First-principles data

According to r²SCAN, Zr6CoAs2 [P-62m] has a magnetic moment per atom of 0.00 Bohr magnetons per atom. According to r²SCAN+rVV10, Hf4MoN4 [I4/m] has a density of 13.06 g/cm³, a signed distance to the hull of all other phases (positive above) of 152 meV per atom, an atomisation energy per atom of 7.42 eV/atom and a DOS at E_F of 0.14 per eV per atom. According to r²SCAN, Nb4AlC2 [Cmcm] has an elongation of the crystal's equilibrium form of 1.01, a flatness of the equilibrium crystal habit of 1.065, an area fraction of the dominant facet family in the Wulff shape of 41 %, an area-averaged γ of the equilibrium crystal shape (ECS) of 2.39 J m⁻², a formation energy of a 5 nm nanoparticle of -0.278 eV/atom and a sphericity of the Wulff shape of 0.92. At the a fit to the RPA's screening (on r²SCAN's bands) level, TlCdHfF7 [Cmcm] shows a screening wave vector of 1.35 Å⁻¹. At the DD-RSH-CAM with spin-orbit coupling level, Cu6Zn3Sn3Se4S8 [Cm] shows a theoretical smallest vertical gap relative to the band gap E_g, both from DD-RSH-CAM of 0.00 eV. At the r²SCAN level, Cu6Cd3SnGe2S12 [I-42m] shows a density of 4.67 g/cm³, a signed distance to the hull of all other phases (positive above) of 7 meV per atom and an atomisation energy per atom of 3.55 eV/atom. According to r²SCAN, the (10-10) surface of Be [P63/mmc] has a work function of 4.52 eV. When Be (P63/mmc) is measured, the work function is 480 kJ/mol. At the a learned potential, on slabs that it relaxed and DFT didn't level, CuAl3As2Se2 [P-4m2] (face: (1 1 4)) shows a mean surface energy γ of the equilibrium morphology (slabs relaxed by ML force field, not by DFT) of 0.68 J m⁻², a Wulff area fraction of the main facet family from slabs relaxed with a machine-learning potential but not with DFT of 40 %, an equilibrium morphology flatness from MLFF-optimised slabs without DFT re-optimisation of 2.17, an equilibrium crystal shape (ECS) elongation from MLFF-relaxed slabs without DFT relaxation of 1, a sphericity Ψ of the Wulff construction from slabs optimized with a machine-learned interatomic potential and not with DFT of 0.83 and a Wulff area fraction of {114} from slabs relaxed with a machine-learned potential and not with DFT of 33 %.